1. NdBi(PO4)2 in I-4m2: r²SCAN shifted to the HSE06 gap index of refraction at 589 nm for light polarized perpendicular to the c-axis 1.85, n (E ∥ c, λ = 589 nm) 1.95
2. MnScPaO6 in P312: r²SCAN+U shifted to the HSE06 gap index of refraction at 589 nm for light polarized perpendicular to the c-axis 2.37, n (E ∥ c, λ = 589 nm) 2.36
3. Pr2SiO4(CO3) in P-1: r²SCAN shifted to the HSE06 gap index of refraction at 589 nm for light polarized 14° from the c-axis 1.77, refractive index at 589 nm in a direction 29° from the b axis 1.84, refractive index at 589 nm in a direction 42° from the a axis 1.86
4. Ba2Ca2BiSbS in I4mm: r²SCAN+rVV10 shifted to the HSE06 gap index of refraction at 589 nm for light polarized perpendicular to the c-axis 3.88, n (E ∥ c, λ = 589 nm) 3.74
5. Li2NpTiS4 in P2/m: r²SCAN shifted to the HSE06 gap refractive index nb at 589 nm 1.91, refractive index na at 589 nm 1.89, refractive index at 589 nm normal to the ab plane 2.58
6. NaCuCrCl6 in C2: r²SCAN+U shifted to the HSE06 gap index of refraction at 589 nm for light polarized 35° from the c-axis 1.80, refractive index at 589 nm in a direction 38° from the a axis 1.92, refractive index nb at 589 nm 1.98
7. Na₃FeSiO₄(CO₃) in P2₁/m: r²SCAN+U shifted to the HSE06 gap refractive index nb at 589 nm 1.67, refractive index na at 589 nm 1.70, n (E ∥ c, λ = 589 nm) 1.73
8. AgHg₂Br₅ in Cm: r²SCAN+rVV10 shifted to the HSE06 gap refractive index nb at 589 nm 2.20, refractive index n for 589 nm light polarised nearly normal to the b–c plane 2.41, index of refraction at 589 nm for light polarized 6° from the c-axis 2.64
9. CaCd₃Br₈ in R-3m: r²SCAN+rVV10 shifted to the HSE06 gap index of refraction at 589 nm for light polarized perpendicular to the c-axis 2.00, n (E ∥ c, λ = 589 nm) 1.97
10. K(O₂)F₂ in C2/m: r²SCAN+rVV10 shifted to the HSE06 gap refractive index nb at 589 nm 1.49, refractive index at 589 nm in a direction 46° from the a axis 1.62, index of refraction at 589 nm for light polarized 35° from the c-axis 3.92
11. AlTiTaO₆ in P-31c: r²SCAN shifted to the HSE06 gap index of refraction at 589 nm for light polarized perpendicular to the c-axis 2.29, n (E ∥ c, λ = 589 nm) 2.31
12. AcTeF in P-6m2: r²SCAN shifted to the HSE06 gap + SOC index of refraction at 589 nm for light polarized perpendicular to the c-axis 2.56, n (E ∥ c, λ = 589 nm) 2.75
13. C₁₂H₂₅NO₅ in P1: r²SCAN+rVV10 shifted to the HSE06 gap index of refraction at 589 nm for light polarized 24° from the c-axis 1.54, refractive index at 589 nm in a direction 7° from the b axis 1.58, refractive index at 589 nm in a direction 26° from the a axis 1.61
14. CaAgPdF₆ in C2/c: r²SCAN shifted to the HSE06 gap refractive index at 589 nm in a direction 13° from the a axis 2.36, index of refraction at 589 nm for light polarized 13° from the c-axis 2.38, refractive index nb at 589 nm 2.66
15. TlPbPO₄ in P2₁/m: r²SCAN+rVV10 shifted to the HSE06 gap refractive index nb at 589 nm 1.96, refractive index at 589 nm in a direction 25° from the a axis 1.97, index of refraction at 589 nm for light polarized 52° from the c-axis 1.99
16. Y₃VO₆ in R-3: r²SCAN+U shifted to the HSE06 gap index of refraction at 589 nm for light polarized perpendicular to the c-axis 1.96, n (E ∥ c, λ = 589 nm) 1.94